We ran DFT-PBE on BeZnO2 in Pmn2_1 ((001) biaxial strain, ε∥ = -3%, ε⊥ = 0) and found that its average in-plane stress (σxx + σyy)/2 (tensile > 0) is -13.80 GPa. We ran DFT (r2SCAN) on Na2Hf3Cl8 in R3m ((11-20) biaxial strain, ε∥ = +4.5%, ε⊥ = 0) and found that its average in-plane stress (σxx + σyy)/2 (tensile > 0) is 2.974 GPa. When MoPd2NiGe2 in P-4m2 ((100) biaxial strain, ε∥ = -2.4%, ε⊥ = 0) is calculated with DFT (r2SCAN), the average in-plane stress (σxx + σyy)/2 (tensile > 0) is -10.24 GPa. When Hf2NbO6 in P-3m1 (+3% biaxial strain in the (0001) plane) is calculated with DFT (r2SCAN), the average in-plane stress (σxx + σyy)/2 (tensile > 0) is 8.235 GPa.